DFT results

near-interfacial O_i defect in an a-ZrO2/a-SiO2 stack (0.8 Å from interface 1 in a-ZrO2, bonded to 2 O for q = +2 and to 3 Zr for q = -2, E_F at the VBM of a-ZrO2, relative to O2 molecules) was studied in r2SCAN meta-GGA (remark: one site in one model; the defect moves or rebonds away from this site; not checked against measurements), where its formation energy of the defect with charge q = 0 equals 0.90 eV. Within rev-vdW-DF2, H adsorbed on the Si-terminated (112) surface of tetragonal WSi2 with 7.2 preadsorbed F atoms per nm² (A = 1.24 nm²) (remark: this method missed its lab check on clean surfaces; the surface itself rearranges; may include a further rebuilding of the surface) is found to have a ΔE_f (vs. H2(g)) of -0.30 eV and a shift in adsorption energy vs. the clean surface (positive if weaker) of 0.28 eV. Within RPBE//rev-vdW-DF2, CH3C(O)CHCCCH(ads) on Rh(100) (remark: the same calculation in rev-vdW-DF2 missed its lab check) is found to have an energy of formation from CH4(g), H2O(g) and H2(g) of 8.00 eV. Within RPBE//rev-vdW-DF2, SiH3 adsorbed on Mo(321) already carrying 7.2 Cl adatoms per square nanometre (A = 1.11 nm²) (remark: the same calculation in rev-vdW-DF2 missed its lab check on clean surfaces) is found to have a ΔE_form (ref. SiH4(g) and H2(g)) of -0.95 eV and a shift in adsorption energy vs. the clean surface (positive if weaker) of 0.94 eV. Within RPBE//rev-vdW-DF2, ScI adsorbed on Sc/Si-terminated ScSi(010) (axes c < a < b) (remark: the same calculation in rev-vdW-DF2 missed its lab check) is found to have a formation energy E_f with respect to solid scandium and gaseous HI and H2 of -1.40 eV. Within HISS, gallium substituting for aluminum near the interface of amorphous Al2O3 on amorphous InGa3Zn2O8 (1.2 Å into the amorphous Al2O3 from interface 2, at a site bonded to 4 O, Fermi level at the VBM of amorphous InGa3Zn2O8, against α-Ga and fcc Al) (remark: one site in one model; includes a wider rearrangement of the stack; a hybrid's energy for a metal is a doubtful reference; not checked against measurements) is found to have a formation energy of the defect with charge q = 0 of 2.91 eV. Within HISS, interstitial oxygen close to the interface of amorphous Al2O3 with the (001) face of In2O3 in the bixbyite structure (2.7 Å into the amorphous Al2O3 from interface 2, bonded to 1 Al + 1 In + 1 O at charge +2, bonded to 2 Al + 2 In at charge -2, Fermi level at the VBM of bixbyite In2O3, against O2 molecules) (remark: one site in one model; its depth differs with its charge; not checked against measurements) is found to have a formation energy of the defect with charge q = +1 of -0.79 eV. Al(iPr-amd)(CH3) adsorbate on the Al-terminated (100) surface of NiAl (iPr-amd: N,N'-diisopropylacetamidinate) was studied in optB88-vdW//rev-vdW-DF2 (remark: the same calculation in rev-vdW-DF2 missed its lab check), where its formation energy relative to Al(s), CH4(g), NH3(g) and H2(g) equals 3.43 eV. Within r2SCAN meta-GGA, gallium substituting for hafnium near the interface of amorphous HfO2 on amorphous In3GaZn2O8 (1.2 Å into the amorphous HfO2 from interface 2, at a site bonded to 6 O, Fermi level at the VBM of amorphous In3GaZn2O8, against α-Ga and hcp Hf) (remark: one site in one model; not checked against measurements) is found to have a formation energy of the defect with charge q = +1 of 6.10 eV, a formation energy of the defect with charge q = 0 of 7.05 eV and a formation energy of the defect with charge q = -1 of 7.55 eV. V_O near an interface of Hf0.5Zr0.5O2/SiO2/Si(001) (2.6 Å into the amorphous SiO2 from interface 4, the lower (001) face of Si against SiO2, at a site bonded to 2 Si, Fermi level at the VBM of Si, against O2 molecules) was studied in HISS (remark: one site in one model; includes a wider rearrangement of the stack; not converged with the cell's size; not checked against measurements), where its formation energy of the defect with charge q = +2 equals 5.54 eV and its formation energy of the defect with charge q = 0 equals 5.85 eV. an interstitial N2 molecule in amorphous In-Ga-Zn oxide (In:Ga:Zn = 1:1:2) (relative to N2 gas with E_F at the conduction band minimum, for a void-adjacent site whose q = 0 configuration is molecular N2 with neither N metal-bound) was studied in DD-PBE0 (remark: a learned potential made the glass; not checked against measurements; without dispersion; one site in one model), where its formation energy at charge 0 equals 1.16 eV. Within HISS, V_N near the interface of SiO2 and Si3N4, with SiO2 on top (layer: amorphous SiO2, distance from interface 1: 1.1 Å, bonded atoms: 3 Si, Fermi level: VBM of a-Si3N4, reference: N2 molecules) (remark: one site in one model; the defect moves or rebonds away from this site; its rebonding leaves an atom further out short of a bond; not converged with the cell's size; not checked against measurements) is found to have a formation energy of the defect with charge q = 0 of 2.88 eV. SiHI2(ads) on Ti5Si3(0001) with Si/Ti termination was studied in optB88-vdW//rev-vdW-DF2 (remark: the same calculation in rev-vdW-DF2 missed its lab check; the program warned about an electronic state; some starts fell apart, so it may be short-lived), where its energy of formation from HI(g), SiH4(g) and H2(g) equals -4.39 eV. Within r2SCAN+rVV10//rev-vdW-DF2, the CHOH adsorbate on Ru(10-15) precovered with ethylcyclopentadienyl at an areal density of 1.8 nm⁻² (A = 1.69 nm²) (remark: the same calculation in rev-vdW-DF2 missed its lab check on clean surfaces) is found to have an energy of formation from CH4(g), H2O(g) and H2(g) of 0.89 eV. Hf substituting for Si near the interface between HfO2 and Si(001) (1.3 Å into the Si from interface 2, the lower (001) face of Si against HfO2, at a site bonded to 4 Si, Fermi level at the VBM of Si, against hcp Hf and Si) was studied in HISS (remark: one site in one model; includes a wider rearrangement of the stack; a hybrid's energy for a metal is a doubtful reference; not checked against measurements), where its formation energy of the defect with charge q = 0 equals 2.26 eV, its formation energy of the defect with charge q = -1 equals 3.68 eV and its formation energy of the defect with charge q = -2 equals 5.02 eV. Within RPBE//rev-vdW-DF2, HfH(cyclo[CCHCHCHCH])Cp(NH)Cl adsorbed on Hf/N-terminated HfN(100) (remark: the same calculation in rev-vdW-DF2 missed its lab check; some starts fell apart, so it may be short-lived) is found to have an energy of formation from Hf(s), CH4(g), HCl(g), NH3(g) and H2(g) of 7.31 eV. Within optB88-vdW//rev-vdW-DF2, adsorbed SiI2CH3 on the silicon-terminated (210) surface of HfSi (indexed with b < c < a) (remark: the same calculation in rev-vdW-DF2 missed its lab check) is found to have an E_f (vs. CH4(g), SiH4(g), HI(g), H2(g)) of -3.52 eV. Within r2SCAN+rVV10//rev-vdW-DF2, CH3CHCH surface species on a Ni2Al3(10-11) slab with aluminum termination (remark: the same calculation in rev-vdW-DF2 missed its lab check) is found to have a ΔE_form (ref. CH4(g) and H2(g)) of 2.35 eV. a C-site vacancy close to the SiO2/4H-SiC interface, model 3 with SiO2 on both polar faces (3.2 Å into the 4H-SiC from interface 2, the C face, (000-1), of 4H-SiC against SiO2, at a site bonded to 4 Si, Fermi level at the VBM of 4H-SiC, against graphite) was studied in HISS (remark: one site in one model; includes a wider rearrangement of the stack; involves a charge that breaks a bond of the interface's own; not checked against measurements), where its formation energy of the defect with charge q = 0 equals 4.52 eV. Within r2SCAN+rVV10//rev-vdW-DF2, HCOO adsorbed on Ir(111) precovered with 2.9 CH2CHCH2 per nm² (1.03 nm² cell) (remark: the same calculation in rev-vdW-DF2 missed its lab check on clean surfaces) is found to have an energy of formation from H2O(g), CH4(g) and H2(g) of 1.10 eV and a shift in adsorption energy vs. the clean surface (positive if weaker) of -0.03 eV. missing O atom near the interface of a HfSiO4 film on Si(001) (0.7 Å into the amorphous HfSiO4 from interface 2, the lower (001) face of Si against HfSiO4, at a site bonded to 2 Hf + 1 Si, Fermi level at the VBM of Si, against O2 molecules) was studied in HSE06 hybrid DFT (remark: one site in one model; not checked against measurements), where its formation energy of the defect with charge q = +1 equals 5.29 eV and its formation energy of the defect with charge q = 0 equals 5.17 eV. interstitial H near the interface of SiO2 on GaN(1-100) (0.9 Å into the amorphous SiO2 from interface 2, bonded to 1 O at charge +1, bonded to 1 Si at charge -1, Fermi level at the VBM of GaN, against H2 molecules) was studied in HSE06 hybrid DFT (remark: one site in one model; not checked against measurements), where its formation energy of the defect with charge q = +1 equals -2.47 eV. Within r2SCAN+rVV10//rev-vdW-DF2, CH2NH2 adsorbed on Al/Cu-terminated η2-CuAl(001) (axes b < c < a) (remark: the same calculation in rev-vdW-DF2 missed its lab check) is found to have an energy of formation from CH4(g), NH3(g) and H2(g) of -0.12 eV. near-interfacial O_i defect in an a-HfO2/a-In2O3 stack (2.3 Å from interface 2 inside amorphous In2O3, coordinated by 1 In + 1 O in the +2 charge state and by 3 In in the -2 state, Fermi level at the a-In2O3 valence-band maximum, isolated O2 molecule as reference) was studied in HISS (remark: one site in one model; not checked against measurements), where its formation energy of the defect with charge q = 0 equals 1.09 eV. Within HISS, interstitial H in the near-interface region of the Al2O3/As-terminated GaAs(001) system (7.3 Å into the GaAs from interface 2, the lower As-terminated (001) face of GaAs against Al2O3, bonded to 1 As + 1 Ga at charge +1, bonded to 1 Ga at charge -1, Fermi level at the VBM of GaAs, against H2 molecules) (remark: one site in one model; not checked against measurements) is found to have a formation energy of the defect with charge q = +1 of 0.58 eV and a formation energy of the defect with charge q = 0 of 1.91 eV. an Al vacancy near the interface of SiO2 on the polar faces of Al0.25Ga0.75N (0.6 Å into the Al0.25Ga0.75N from interface 1, the metal face, (0001), of Al0.25Ga0.75N against SiO2, at a site bonded to 3 N + 1 O, Fermi level at the VBM of Al0.25Ga0.75N, against fcc Al) was studied in r2SCAN meta-GGA (remark: one site in one model; includes a wider rearrangement of the stack; not checked against measurements), where its formation energy of the defect with charge q = +2 equals 5.39 eV and its formation energy of the defect with charge q = +1 equals 6.53 eV. Within r2SCAN meta-GGA, zirconium substituting for aluminum near the interface of amorphous ZrO2 on amorphous Al2O3 (1.0 Å into the amorphous Al2O3 from interface 1, at a site bonded to 5 O, Fermi level at the VBM of amorphous ZrO2, against hcp Zr and fcc Al) (remark: one site in one model; not checked against measurements) is found to have a formation energy of the defect with charge q = +1 of -3.47 eV and a formation energy of the defect with charge q = 0 of 0.45 eV. Within optB88-vdW//rev-vdW-DF2, adsorbed SiHI2 on the Si-terminated (111) surface of C54-phase TiSi2 at a N(CH3)2 precoverage of 3.7 nm⁻² (A = 1.36 nm²) (remark: the same calculation in rev-vdW-DF2 missed its lab check on clean surfaces; the layer rearranges into a higher form than its reference, and a lower one may exist) is found to have an energy of formation from HI(g), SiH4(g) and H2(g) of -1.95 eV and a shift in adsorption energy vs. the clean surface (positive if weaker) of 0.54 eV. Within HSE06 hybrid DFT, near-interface H interstitial in the o-HfO2(100)/a-SiO2 stack (1.0 Å into the amorphous SiO2 from interface 2, bonded to 1 O at charge +1, bonded to 1 Hf + 1 Si at charge -1, Fermi level at the VBM of orthorhombic HfO2, against H2 molecules) (remark: one site in one model; the H stays a proton, with its electrons on the stack's own atoms; not checked against measurements) is found to have a formation energy of the defect with charge q = 0 of 1.07 eV. interstitial F in amorphous InGaZnO4 of low density (5.24 g/cm³) (at a site where it rests at charge -1 as a fluoride ion, with F bonded to Zn at 1.96 Å, Zn at 2.01 Å, Fermi level at the conduction band minimum, against ½F2) was studied in HSE06 (relaxed in HSE06) (remark: a learned potential made the glass; not checked against measurements; one site in one model), where its formation energy at charge -1 equals -3.60 eV. a Ga vacancy near the interface of HfO2 on GaAs(110) (1.1 Å into the GaAs from interface 2, the lower (110) face of GaAs against HfO2, at a site bonded to 3 As + 1 O, Fermi level at the VBM of GaAs, against α-Ga) was studied in HISS (remark: one site in one model; the defect moves or rebonds away from this site; a hybrid's energy for a metal is a doubtful reference; not checked against measurements), where its formation energy of the defect with charge q = +1 equals 2.86 eV, its formation energy of the defect with charge q = 0 equals 2.81 eV and its formation energy of the defect with charge q = -1 equals 3.08 eV. Within HSE06 hybrid DFT, interstitial O near the interface of amorphous HfO2 on amorphous InGaZnO4 (0.0 Å into the amorphous HfO2 from interface 1, bonded to 2 O at charge +2, bonded to 1 Ga + 1 Hf + 1 Zn at charge -2, Fermi level at the VBM of amorphous InGaZnO4, against O2 molecules) (remark: one site in one model; includes a wider rearrangement of the stack; the defect moves or rebonds away from this site; not converged with the cell's size; its depth differs with its charge; not checked against measurements) is found to have a formation energy of the defect with charge q = -2 of 3.64 eV.